Simulation summary

Calculations on zinc-blende ZnS (-2.4% uniaxial strain along [110]) with HSE06@PBE yield a calculated Eg^dir of 3.073 eV. As measured, unstrained ZnS (β, F-43m) has a band gap of 3.6 eV (0 K).